Calculated properties

r2SCAN predicts that Ti diffusion along the Σ9 (114)[1-10] symmetric tilt grain boundary in bcc W (remark: this method missed its lab check) has an E_segr vs the solute in its ground-state site in bulk W (<0 = bound) of -0.48 eV.